DFT results

According to r2SCAN on HSE06 geometries, B on the C site paired with Mg on the Si site in 4H-SiC [P6_3mc] (4H polytype, charge 0, spin 1/2, on the hexagonal site of Si and the quasi-cubic site of C, about C1 symmetry, nucleus: C with 3 Si at 1.83 to 1.85 Å and 1 Mg at 2.07 Å, 3.43 Å from the atom with the most spin) (remark: this charge is never the stable one; in a test radical the isotropic part was over 25% off the all-electron value) has a carbon-13 contact hyperfine coupling of 15.8 MHz and a b(¹³C) (where A∥ = a + 2b) of 10.6 MHz.
According to r2SCAN on HSE06 geometries, Mg on a lattice site paired with a C vacancy in diamond (C) (charge +1, spin 3/2, about C2h symmetry, nucleus: C with 3 C at 1.49 to 1.51 Å and 1 Mg at 2.10 Å, with the most spin, mean of 2 alike) (remark: a state with opposed spins is lower; the ground state is unsure; in a test radical the isotropic part was over 25% off the all-electron value) has a carbon-13 contact hyperfine coupling of 52.8 MHz and a b(¹³C) (where A∥ = a + 2b) of 19.5 MHz.